At the r2SCAN ΔSCF on r2SCAN+rVV10 geometries level, a Mo atom (in Cl2MoO; bonded to O and 2 Cl, and to 2 Rh of the surface) of reacted MoOCl4 (split into Cl2MoO (on Rh) and 2 × Cl (on Rh)) on clean Rh(111) (adsorption density 1.01 nm⁻²) (remark: not checked against measurements; other products may be lower; less sure for a transition metal in a compound) shows an EB(Mo 3d5/2) + φ(adsorbate-free surface) − EB(Mo 3d5/2 of gaseous MoOCl₄, site bonded to O and 4 Cl) of -5.62 eV, an initial-state part of the Mo 3d5/2 shift (relative to Mo bonded to O and 4 Cl in gaseous MoOCl4, after adding the adsorbate-free surface's work function) of -2.23 eV and a final-state (screening) part of the Mo 3d5/2 shift (relative to Mo bonded to O and 4 Cl in gaseous MoOCl4, after adding the adsorbate-free surface's work function) of -3.39 eV.

At the r²SCAN level, an O atom (bonded to 4 Zn; 2.98 Å from the defect) at an O vacancy (charge +2; the missing O was bonded to 2 Ga and 2 Zn; nearest metals Zn at 2.1 Å, Ga at 2.5 Å, Zn at 2.5 Å, Ga at 3.3 Å and Ga at 3.3 Å) in amorphous phase of In-Ga-Zn-O with 1:3:6 cation stoichiometry (remark: such values missed their lab check; a learned potential made the glass; includes a lasting rearrangement of the glass) shows a ¹⁷O quadrupolar coupling constant C_Q of -2.41 MHz and an EFG asymmetry parameter η of 0.80.

At the GGA-PBEsol level, HfO2 (Pca21) (polar orthorhombic structure, axes b < c < a, in shear on (110) along [001], other stresses relaxed) shows a true shear stress τ at γ = 1.4% of 1.32 GPa, a true shear stress τ at γ = 3.5% of 3.26 GPa, a true shear stress τ at γ = 5.2% of 4.79 GPa, a true shear stress τ at γ = 6.1% of 5.51 GPa, a true shear stress τ at γ = 7% of 6.19 GPa and a true shear stress τ at γ = 8.8% of 7.28 GPa.

According to r2SCAN+rVV10, the band of the Si-Ge stretch of GeH3 bonded to Si (mixed with the motion of the slab's own bonds; one mode per cell) at the reacting site after the step GeH4(g) → GeH3* + H* (at the two atoms of one dimer (bare Si and bare Sn)) on clean Si(001)-2×1 (2.4 nm² cell) (remark: the product may have lower forms; less sure, as it couples to atoms that were held) has a band position (harmonic approximation) of 407 1/cm and a harmonic wavenumber after deuteration (H → D) of 418 1/cm.

According to r²SCAN, a Ga atom (bonded to 4 O; 3.04 Å from the defect) at interstitial H (charge -1; as H on metal; nearest metals Ga at 1.5 Å, Ga at 2.5 Å, Ga at 2.8 Å, Ga at 3.0 Å and Ga at 3.2 Å) in amorphous Ga2O3 (remark: such values missed their lab check; a learned potential made the glass; usually not the lowest form at this charge; includes a lasting rearrangement of the glass) has a ⁷¹Ga QCC (C_Q) of -7.3 MHz and an EFG asymmetry parameter η of 0.50.

According to rev-vdW-DF2, atomic N adsorbed on Al/Co-terminated CoAl(110) precovered with 14.3 O per nm² (0.91 nm² cell) (remark: this method missed its lab check on clean surfaces; the surface itself rearranges; the layer rearranges into a lower form than its reference; an adsorbed state may be short-lived; may include a further rebuilding of the surface; the layer is metastable) has a ΔE_form (ref. NH₃(g) and H₂(g)) of 0.34 eV and an adsorption energy penalty vs. the clean surface (positive = weaker binding) of 0.30 eV.

At the r2SCAN + T-matrix and Boltzmann transport level, Be on Ga's site in ZnInGaO4 (R3m) (ordered model, charge +1, no free-carrier scattering, 1e20 defects/cm³, averaged over directions) (remark: this method missed its lab check on dopants that give free carriers; the defect's scattering is probably a little low; the real, disordered material conducts heat much less well) shows a lattice thermal conductivity (T = 300 K, boundary mean free path Λb = 20 nm) of 4.63 W m-1 K-1, a lattice thermal conductivity (T = 300 K, boundary mean free path Λb = 100 nm) of 7.44 W m-1 K-1 and a lattice thermal conductivity (T = 300 K, boundary mean free path Λb = 1000 nm) of 12.2 W m-1 K-1.

According to rev-vdW-DF2, CHCHCC/RuAl(110) with mixed Al/Ru termination has a net charge of the adsorbed species by Bader analysis of -1.63 e, an adsorption-induced work function change at a coverage of one adsorbate per 1.01 nm² of -0.24 eV and a harmonic ν_max of the adsorbate of 3032 1/cm.

At the ωB97M-V//ωB97X-D3(BJ) level, oxygen atom transfer between IrCl(CO)₂ and N₂O to give IrOCl(CO)₂ and N₂ in the gas phase shows a quantum tunnelling correction factor at 100 °C from the Eckart model for the singlet pathway's highest transition state of 1.4, a quantum tunnelling correction factor at 200 °C from the Eckart model for the singlet pathway's highest transition state of 1.2, a quantum tunnelling correction factor at 300 °C from the Eckart model for the singlet pathway's highest transition state of 1.1 and a quantum tunnelling correction factor at 400 °C from the Eckart model for the singlet pathway's highest transition state of 1.1.

At the ωB97X-D3(BJ) level, the gas-phase conversion of Rh(CH₂CHCH₂)(CO)₂ to Rh(CH₃CH₂O)(CO)₂ via protonolysis by CH₃CH₂OH with release of CH₃CHCH₂ shows a molar reaction entropy ΔrS at T = 298 K and p = 1 bar of 11.8 J/(mol K) and a ΔZPE_rxn of -6.1 kJ mol⁻¹.

At the r2SCAN+rVV10//rev-vdW-DF2 level, the reaction MoCp(CO)2(NO)* → Mo(CO)2(NO)* + (Cp)* on Mo(321) precovered with 10.8 NH per nm² (surface cell area 1.67 nm²) (remark: the same calculation in rev-vdW-DF2 missed its lab check on clean surfaces' barriers; the surface itself rearranges; an adsorbed state may be short-lived; it may split as it lands; the barrier may be far too high, as the path may not begin at the reactant's lowest pose; only an estimate, as no saddle converged) shows a forward activation barrier from the adsorbed reactant of 1.81 eV.

According to binary-encounter-Bethe (BEB) theory on G0W0 levels//ωB97X-D3(BJ), gaseous ZrCl3(NSi2H6) (name: trichloro(disilylamido)zirconium) (remark: not checked against measurements) has a 12 eV total electron ionisation (EI) cross-section of 0.224 Å², a 15 eV total electron ionisation (EI) cross-section of 3.43 Å², a 20 eV total electron ionisation (EI) cross-section of 9.73 Å², a 30 eV total electron ionisation (EI) cross-section of 17.9 Å², a 50 eV total electron ionisation (EI) cross-section of 23.8 Å² and a 70 eV total electron ionisation (EI) cross-section of 24.7 Å².

At the r²SCAN level, Li on Zn's site next to interstitial Li in wurtzite ZnO (P63mc) (charge 0, Cs symmetry, local vibrational mode: the 6th highest of 8, in a phonon gap) (remark: the structure may be metastable in r2SCAN) shows a mode kinetic energy fraction on O at 1.95 Å from the defect Li atom (lower value of 2 such neighbors) of 0.05 and a kinetic energy distribution (KED) fraction for one zinc atom 2.56 Å from the defect's lithium of 0.03.

At the r²SCAN level, a Zn atom (bonded to 4 O; 3.88 Å from the defect) at interstitial H (charge -1; as H on metal; nearest metals Zn at 1.6 Å, Zn at 1.7 Å, Zn at 2.7 Å, Zn at 2.9 Å and Zn at 3.0 Å) in amorphous gallium zinc oxide with an atomic Ga:Zn ratio of 1:5 (remark: such values missed their lab check; a learned potential made the glass; usually not the lowest form at this charge; includes a lasting rearrangement of the glass) shows a C_Q (e²qQ/h) of ⁶⁷Zn of 29.1 MHz and an EFG asymmetry parameter η of 0.71.

At the r²SCAN level, an O atom (bonded to 2 In and 1 Ga; 2.56 Å from the defect) at an O vacancy holding two H (charge 0; as two H on metals; the missing O was bonded to 2 In and 1 Ga; nearest metals Ga at 2.0 Å, In at 2.0 Å, In at 2.2 Å, Ga at 3.2 Å and Ga at 3.4 Å) in amorphous In-Ga-Zn oxide (In:Ga:Zn = 3:2:1) (remark: such values missed their lab check; a learned potential made the glass) shows a ¹⁷O quadrupolar coupling constant C_Q of 4.54 MHz and an EFG asymmetry parameter η of 0.51.

At the r²SCAN level, a complex of antisite C on the Si sublattice and interstitial F in 4H-silicon carbide (Si_h site, net magnetic moment 0 μB when the charge is +1 and 1 μB when it is 0) (remark: one charge is never the lowest (negative U); such barriers missed their lab check, and real ones can be far lower) shows a ΔEb for electron capture, q = +1 (classical, from potential energy curves along the configuration coordinate) of 0.15 eV, a Marcus barrier height for electron trapping at the defect with charge +1 of 0.17 eV, a classical hole capture barrier at charge 0 from the configuration coordinate diagram of 0.43 eV and a ΔEb for h⁺ capture (Marcus), initial charge state 0 of 0.35 eV.